Q: What does rev-vdW-DF2 give for MoCp(CO)2(NO) adsorbed on Mo(110) precovered with 9.1 NH per nm² (supercell area of 1.75 nm²)?
A: The shortest adsorbate-surface Mo-Mo bond length is 2.76 Å, the shortest adsorbate-to-substrate C–Mo bond distance is 2.13 Å, the shortest adsorbate-to-substrate O–Mo bond distance is 2.11 Å, the shortest adsorbate-to-substrate N–Mo bond distance is 2.08 Å, the d_max(Mo-C) within the adsorbate is 2.38 Å and the longest C-C bond length in the adsorbate is 1.43 Å.

Q: What does transition-state theory on ωB97M-V//r2SCAN+rVV10 give for the reaction C4H12NOSi* + H2 → C4H13NOSi + H* at a full inhibitor layer of bis(dimethylamino)dimethylsilane (bound by SiMe2(NMe2)2 + H* → SiC4H12N* + C2H7N; 3.1 per nm²) on a-Ta2O5 with an OH site density of 4.7 sites/nm² (supercell area 1.27 nm², p_gas = 10 Pa) (remark: r2SCAN+rVV10 missed its lab check on layers' densities and losses; an unconfirmed saddle; one patch of a glass that a learned potential made; the slab has a lower form; with estimated vibrations)?
A: The kB T² d ln k/dT for the reaction from the adsorbed state at 250 °C is 1.75 eV, the lg(k/s⁻¹) for the reaction starting from the adsorbed state, 250 °C is -6.6, the log10 of the back-reaction rate constant in s⁻¹ at 250 °C is 11.6 and the log10 of the probability of reaction per gas-surface collision at 250 °C is -19.7.

Task: estimate the r2SCAN ΔSCF on r2SCAN+rVV10 geometries result for a surface Al atom (bonded to 5 O, and to N of the adsorbate; 1.2 Å below the adsorbate-free surface's top heavy atom) beside the adsorbed product of the step OH* + aniline → NHPh* + H2O on hydroxylated alpha-phase Al2O3 (0001) with 15.3 × 10¹⁴ bridging OH groups per cm² (areal coverage of 0.73 per square nanometer) (remark: its calibration, in a metal, may not carry over; the product may have lower forms).
Answer: Al 2p3/2 core-level binding energy (CLBE, from the surface's pre-adsorption vacuum level, aligned to one measured peak) 77.71 eV

Task: estimate the DD-r2SCAN result for the C–vacancy complex (C_{N}–V_{B}) in c-boron nitride (global-minimum configuration found for each charge state) (remark: not checked against measurements).
Answer: ε(2-/-) − Ev 3.12 eV, pressure coefficient of the (-1/-2) charge transition level with respect to the valence band edge 4 meV/GPa and linear pressure coefficient of E_CBM − ε(-1/-2) 0 meV/GPa

Q: What does DFT-PBEsol give for the band of the Si-O stretch of OH bonded to Si (mixed with the motion of the slab's own bonds; one mode per cell) at the reacting site after the step O-H* + InMe3 → O-InMe2* + CH4 on (101) surface of α-cristobalite SiO2 with 4.9 Q³ silanols/nm² (1.6 nm² surface cell) (remark: not checked against measurements; the product may have lower forms; rough, from few k-points)?
A: The in-plane infrared intensity Ix + Iy per cell is 270 km/mol.

Q: What does ωB97M-V//ωB97X-D3(BJ) give for the gas-phase dissociative electron attachment e⁻ + GaMe2I → GaMeI⁻ + CH3 (remark: not checked against measurements)?
A: The thermodynamic threshold (T = 0 K) is 1.01 eV.

Task: estimate the transition-state theory on r2SCAN+rVV10 result for bis(ethylbenzene)molybdenum adsorbed on a full inhibitor layer of aniline (bound by aniline → C6H6N* + ½ H2; 2.0 per nm²) on clean (110) facet of W (supercell area 1.48 nm², p_gas = 10 Pa) (remark: not checked against measurements; a structure isn't fully relaxed; with estimated vibrations).
Answer: log10 θeq of the intact molecule at 250 °C, neglecting reactions -3.9

Q: What does r2SCAN+rVV10 give for polar orthorhombic ZrO2 doped with 6.25% Y (cation-site basis) with both compensating (1.56%) and uncompensated (3.12%) vacancies on the O sites (cell and ions relaxed to zero stress, single Zr30Y2O61 SQS cell)?
A: The volume per cation is 34.06 Å^3 and the mean polar off-site displacement of the anion sublattice from fluorite is 0.266 Å.

Q: What does r2SCAN+rVV10 give for the CHF3/TiN(100) adsorption system with a bare substrate (not dissociated, surface concentration 0.86E14 cm-2) (remark: the program warned about an electronic state)?
A: The shortest F(adsorbate)-Ti(surface) bond length is 2.63 Å, the largest-magnitude change in C-F bond length on adsorption (signed) is 0.014 Å and the largest-magnitude change in C-H bond length on adsorption (signed) is -0.002 Å.

Q: What does r2SCAN + a Boltzmann size-effect model give for L12 TiRh3 ((110) single crystal, in-plane transport perpendicular to [001], fully diffuse surface scattering (p = 0)) (remark: not checked against measurements; its bulk resistivity comes from a calculation that missed its lab check)?
A: The thin-film resistivity at 295 K and 5 nm thickness is 19.0 μΩ cm, the thin-film resistivity at 295 K and 10 nm thickness is 15.6 μΩ cm and the thin-film resistivity at 295 K and 20 nm thickness is 13.7 μΩ cm.

Q: What does DFT-HSE06 give for the H–N complex (H_{i}–N_{i}) in gallium mononitride (charge +1, spin 1/2, about C1 symmetry, nucleus: Ga with 4 N at 1.89 to 1.97 Å, 2.74 Å from the atom with the most spin) (remark: the isotropic part lacks core polarization)?
A: The Fermi contact term for ⁶⁹Ga is 77.0 MHz and the b(⁶⁹Ga) (axial hf term, A∥ = a + 2b) is 15.9 MHz.

Task: estimate the r2SCAN+rVV10 result for one Ni atom on free-standing monolayer 1H-MoS2 with one S vacancy in the upper face, at 6% biaxial tension (remark: this method missed its lab check).
Answer: depth of the deepest binding site below the free-atom energy (positive if bound) 4.32 eV, ΔETS for atom permeation, referenced to the gas-phase atom -3.62 eV, energy at the most stable site relative to bulk Ni 0.53 eV, energy relative to bulk Ni at the transition state for passing through 1.23 eV, energy change from an adatom on the pristine sheet to the most stable site -0.75 eV and energy at the top of the pass-through path measured from the adatom state on the pristine monolayer -0.05 eV

Task: estimate the rev-vdW-DF2//r2SCAN+rVV10 result for SiH4/β-Si3N4(0001) with 6.0 Cl nm⁻² and 6.0 NH nm⁻² (not dissociated, surface concentration 0.67E14 cm-2) (remark: not checked against measurements).
Answer: adsorption energy E_ads (negative = exothermic) -0.14 eV

Q: What does DFT-PBEsol give for Σ5 [001](210) symmetric tilt grain boundary in fcc Cu (remark: the same calculation in r2SCAN missed its lab check)?
A: The grain boundary energy is 1.052 J/m².

Q: What does ωB97M-V/C-PCM//B3LYP-D4 with no outer waters give for the displacement of 3 H2O from aqueous [Y(H2O)8]³⁺ by one C3H2O4²⁻ ion to form [Y(C3H2O4)(H2O)5]⁺ (ligand, in any protonation state: malonate) (remark: the same calculation in ωB97M-V/SMD missed its lab check)?
A: The log K for binding at 25 °C is 22.8.

Task: estimate the rev-vdW-DF2 on r2SCAN+rVV10 geometries result for the reaction In-O + H2O → In-OH + H-O of one molecule with one In-O bond in a-InGaZnO4 (at one 2.1 Å bond picked for a low product, with the attacked In bonded to 5 O, and the leaving O to 2 In and 2 Zn at angles of 101°, 119° and 128° to the bond) (remark: the same calculation in r2SCAN+rVV10 missed its lab check on reaction energies; a learned potential made the glass; other bonds change too; the search is unsure in glasses with a metal; the molecule falls apart with no barrier; the attacked bond doesn't fully break).
Answer: overall reaction energy from the free gas molecule and guest-free glass to the product (negative if downhill) -0.43 eV

Q: What does PBE0-D3(BJ)//ωB97X-D3(BJ) give for the gas-phase ion-pair formation e⁻ + Sb(OMe)3 → Sb(OMe)2⁺ + OCH3⁻ + e⁻ (remark: not checked against measurements)?
A: The thermodynamic threshold (T = 0 K) is 8.68 eV.

Q: What does r2SCAN ΔSCF on r2SCAN+rVV10 geometries give for a surface Ru atom (bonded to 6 Al and 4 Ru, and to C of the adsorbate; 0.1 Å above the adsorbate-free surface's top heavy atom; one of 2 alike) beside intact adsorbed CoCp(CO)2 on bare RuAl(110) surface (areal coverage of 1.00 per square nanometer) (remark: its lab check passed, but had no case like this; its calibration, in a metal, may not carry over)?
A: The Ru 3d5/2 core-level binding energy (CLBE, Fermi-level reference, aligned to one measured peak) is 279.11 eV.

Task: estimate the CCSD(T)//ωB97X-D3(BJ) result for the gas-phase ion-pair formation e⁻ + Ta(NtBu)H3 → Ta(NtBu)H2⁺ + H⁻ + e⁻ (remark: not checked against measurements).
Answer: thermodynamic threshold (T = 0 K) 9.61 eV

Task: estimate the r2SCAN+rVV10 result for the etch step (*Si)3Si• + CCl4(g) → (*Si)3SiCl + CCl3(g) (the dangling bond taking Cl from CCl4) on Si(111) surface with each topmost Si atom bonded to one H atom (cell area 1.15 nm²) (remark: this method missed its lab check on barriers; no saddle was found; semilocal DFT tends to lower or remove radicals' barriers; the barrier from the intact adsorbed state is unknown).
Answer: Ea from the start of the path 0.00 eV and overall Ea (max. rise from any state to a later one, incl. desorption) 0.26 eV

Task: estimate the DFT-r2SCAN result for LuPtSi in Pnma (axes b < a < c).
Answer: lattice parameter a 6.829 Å, b-axis length 4.218 Å and c-axis lattice parameter 7.379 Å

Task: estimate the scalar-relativistic LDA result for an isolated system of one neutral cadmium atom and one neutral tin atom (energies in the center-of-mass system, collision at zero impact parameter, lowest state found) (remark: not checked against measurements).
Answer: internuclear separation at closest approach for E = 1000 eV 0.719 Å and internuclear separation at closest approach for E = 3000 eV 0.520 Å

Task: estimate the DFT-r2SCAN result for the Σ77 (645)[11-2] symmetric tilt grain boundary in fcc Al (remark: this method missed its lab check).
Answer: grain boundary energy 0.581 J/m² and Vxs/A 0.34 Å

Q: What does DD-RSH-CAM give for a Mg-for-Ta substitution (Mg_{Ta}) in ferroelectric lithium metatantalate in No. 161?
A: The ε(0/+) − Ev is 2.07 eV and the Ec − ε(0/+) is 4.55 eV.